{"compound": "CH₂C(CH₂)CH₂O/Ru(0001) adsorption system", "method": "optB88-vdW//rev-vdW-DF2", "remark": "the same calculation in rev-vdW-DF2 missed its lab check", "formation energy relative to CH₄(g), H₂O(g) and H₂(g) [eV]": 2.78}
{"compound": "CH3NHCCH2 adsorbed on Ni(111)", "method": "optB88-vdW//rev-vdW-DF2", "remark": "the same calculation in rev-vdW-DF2 missed its lab check", "formation energy relative to CH₄(g), NH₃(g) and H₂(g) [eV]": 2.61}